formula & system & theory & on-site IFC of Be (softest axis) [eV/Å²] & on-site force constant of Be along the intermediate principal axis [eV/Å²] & on-site force constant of Be along the stiffest direction [eV/Å²] \\
\hline
rutile tin dioxide & point defect Be$_{\mathrm{Sn}}$, relaxed off-site Be configuration, -2 charge state & PBEsol & 3.6 & 12.4 & 12.8 \\